Computed values

a-InGaZnO₄ obtained at a quenching rate of 3 K ps⁻¹, O atom (bonded to 1 In, 1 Ga and 1 Zn at 1.81 to 2.20 Å), quenched, defect-free, sample ID 1 | r²SCAN (remark: such values missed their lab check; a learned potential made the glass; the sign means little, as η is near 1) | NQCC C_Q for ¹⁷O: 4.55 MHz | electric field gradient asymmetry parameter: 0.94